compound, symmetry, case, method, remark, result
hexagonal La₂O₃ with a bare (0001) surface, -, "F atom (in F5Mo; bonded to Mo; one of 2 alike) of reacted MoF6 (split into F5MoO (with O from the slab, on La) and F (on La)), coverage 0.83 per nm²", r2SCAN on r2SCAN+rVV10 geometries, "other products may be lower; a little less sure, as it converged slowly", "F Bader charge (core-hole state, incl. hole charge) 0.06 e; Bader electrons gained by the adsorbate upon core-hole creation (overestimates the charge transfer) 0.61"
wurtzite BeO, P63mc, "F on O's site next to a vacancy of O, charge -1, atom: F with 3 Be at 1.62 to 1.75 Å, part of the defect", r²SCAN, leaves out electrons in basins with no nucleus, ground-state Bader charge of F -0.97 e
"hydroxylated wurtzite ZnO(0001), with 5.6 bridging OH per nm²", -, "F atom (bonded to Mo, and to Zn of the surface) of intact adsorbed MoF6, coverage 0.92 per nm²", r2SCAN on r2SCAN+rVV10 geometries, "the slab has an unscreened polarization field; partly dissociated, with a bond stretched by over 18%; a bond of the surface opens", "ground-state Bader charge of F -0.73 e; F Bader charge (core-hole state, incl. hole charge) -0.04 e; Bader electrons gained by the adsorbate upon core-hole creation (overestimates the charge transfer) 0.17"
bare MgO (100) substrate, -, "F atom (bonded to 5 Mg of the surface) of reacted hexafluorobutadiene (split into C4F5 (on Mg and O) and F (on Mg)), coverage 0.71 per nm²", r2SCAN on r2SCAN+rVV10 geometries, other products may be lower, "ground-state Bader charge of F -0.93 e; F Bader charge (core-hole state, incl. hole charge) -0.10 e; Bader electrons gained by the adsorbate upon core-hole creation (overestimates the charge transfer) 0.13"
clean Al(111), -, "F atom (bonded to 2 Al of the surface; one of 2 alike) of the adsorbed product of the step WF5* → WF4* + F* (earlier: WF6 dissociates at its bond to F), coverage 0.91 per nm²", r2SCAN on r2SCAN+rVV10 geometries, not fully relaxed in its magnetic state; may be in another magnetic state; the product may have lower forms, "ground-state Bader charge of F -0.97 e; F Bader charge (core-hole state, incl. hole charge) -0.17 e; Bader electrons gained by the adsorbate upon core-hole creation (overestimates the charge transfer) 0.29; initial-state F 1s CLS range over like atoms (max − min) 0.26 eV"